IrScTi in P-62m, No. 189, (10-10) surface, 9.4 Å film by hybrid DFT (HSE06) → electronic density of states near the Fermi level (within about 0.2 eV) 0.614 states/eV per atom
In3Sc2Sr in P4/mmm, No. 123, (1 0 1) surface, 13.8 Å film by DFT-PBEsol → electronic density of states near the Fermi level (within about 0.2 eV) 0.790 states/eV per atom
MoNi2Ti3 in P4/mmm, No. 123, (1 1 0) surface, 4.4 Å film by DFT (r2SCAN) (remark: doubtful) → electronic density of states near the Fermi level (within about 0.2 eV) 1.066 states/eV per atom
FePd6Zn5 in C2/m, (100) surface, 19.6 Å film by DFT (r2SCAN) → electronic density of states near the Fermi level (within about 0.2 eV) 0.386 states/eV per atom, spin polarization around the Fermi energy -26.65 %, largest single-site spin moment (m_max) 3.391 μ_B
Cu5In in P-62m, (10-10) surface, 15.9 Å film by DFT-PBEsol → electronic density of states near the Fermi level (within about 0.2 eV) 0.339 states/eV per atom
CO2Zr6 in P-31m, No. 162, (10-10) surface, 19.5 Å film by hybrid DFT (HSE06) → electronic density of states near the Fermi level (within about 0.2 eV) 0.552 states/eV per atom
TaPt5 in Cmmm, (010) surface, 17.7 Å film by DFT (r2SCAN) → electronic density of states near the Fermi level (within about 0.2 eV) 0.676 states/eV per atom
PtAg3, (11-20) film, about 8 Å thick ({110} on the underlying cubic axes) by DFT-PBEsol (remark: doubtful) → electronic density of states near the Fermi level (within about 0.2 eV) 0.411 states/eV per atom
Ga3PdRh2Sc3 in P-62m, No. 189, (10-10) surface, 18.6 Å film by r2SCAN+SOC (remark: doubtful) → electronic density of states near the Fermi level (within about 0.2 eV) 0.657 states/eV per atom
Al2Si2Sr3 in Immm, No. 71, (0 1 0) surface, 11.9 Å film by DFT (r2SCAN) → electronic density of states near the Fermi level (within about 0.2 eV) 0.397 states/eV per atom
YHfPt4Ga2 in P-6m2, (11-20) surface, 8.6 Å film by DFT (r2SCAN) → electronic density of states near the Fermi level (within about 0.2 eV) 0.564 states/eV per atom
HfTe6TiZr in Cm, No. 8, freestanding sheet, 2 layers by r2SCAN+rVV10 → electronic density of states near the Fermi level (within about 0.2 eV) 0.277 states/eV per atom
Ca2Ga2Sr in I4/mmm, No. 139, (1 0 0) surface, 14.5 Å film by DFT-PBEsol → electronic density of states near the Fermi level (within about 0.2 eV) 0.878 states/eV per atom
AsCeORu in P4/nmm, No. 129, (1 0 1) surface, 3.6 Å film by DFT-PBEsol (remark: doubtful) → electronic density of states near the Fermi level (within about 0.2 eV) 1.724 states/eV per atom
Ag8Al in I4/mmm, No. 139, (0 0 1) surface, 6.1 Å film by DFT-PBEsol (remark: doubtful: the k-mesh, or the interpolation on it, may be too coarse) → electronic density of states near the Fermi level (within about 0.2 eV) 0.271 states/eV per atom
AsRhSc in Pnma, No. 62, (0 0 1) surface, 15.0 Å film by SG4 → electronic density of states near the Fermi level (within about 0.2 eV) 0.776 states/eV per atom
Al3Zn in P4/mmm, No. 123, (1 1 0) surface, 10.0 Å film by r2SCAN+D3(BJ)-ATM (remark: doubtful) → electronic density of states near the Fermi level (within about 0.2 eV) 0.319 states/eV per atom
BPd6Y2 in R-3m, No. 166, (0001) surface, 18.5 Å film by DFT-PBEsol → electronic density of states near the Fermi level (within about 0.2 eV) 0.467 states/eV per atom
CNNb2 in Imm2, No. 44, (1 0 0) surface, 8.9 Å film by DFT (r2SCAN) → electronic density of states near the Fermi level (within about 0.2 eV) 0.542 states/eV per atom
WMoCr, (100) film, about 9 Å thick (on the ordered crystal's own axes), with V for the outermost Cr by hybrid DFT (HSE06) → electronic density of states near the Fermi level (within about 0.2 eV) 0.689 states/eV per atom
AlNNiO in P4/nmm, No. 129, (1 0 1) surface, 12.5 Å film by hybrid DFT (HSE06) → electronic density of states near the Fermi level (within about 0.2 eV) 0.095 states/eV per atom
FeRh2Ti3 in P4/mmm, No. 123 by hybrid DFT (HSE06) → electronic density of states near the Fermi level (within about 0.2 eV) 0.515 states/eV per atom
Ag5Zr3 in P4/mmm, No. 123 by HISS → electronic density of states near the Fermi level (within about 0.2 eV) 0.446 states/eV per atom
HfPd4Pt3 in Immm, No. 71, (0 1 0) surface, 9.9 Å film by DFT (LDA) → electronic density of states near the Fermi level (within about 0.2 eV) 0.865 states/eV per atom